Task: estimate the LDA result for ordered SrRu2Si1.5Ge0.5 in Amm2, #38 (at 10 GPa).
Answer: volume 16 Å^3/atom

Task: estimate the rVV10 result for SiSSe in C2/m (at 2 GPa).
Answer: volume 24 Å^3/atom

Q: What does PET-MAD-S 1.6 (machine-learned potential) give for ordered Cd0.6Zn0.4Te in I-4m2, #119?
A: The volume is 32 Å^3/atom.

Q: What does LDA give for KNaTeBr4Cl2 in C2, #5 (remark: doubtful: it relaxed to a cell whose proportions differ from the given one's by over 8%)?
A: The volume is 31 Å^3/atom.

Task: estimate the M06-SX result for zincblende GaSb in F-43m, #216 (+1% biaxial strain in the (001) plane).
Answer: volume 29 Å^3/atom

Q: What does optB88-vdW give for Nb2Pt in I4/mcm?
A: The volume is 18 Å^3/atom.

Q: What does optPBE-vdW give for Cd2HgSe3 in Cc, #9?
A: The volume is 31 Å^3/atom.

Task: estimate the EAM (force field) result for CoFe8 in I4/mmm.
Answer: volume 12 Å^3/atom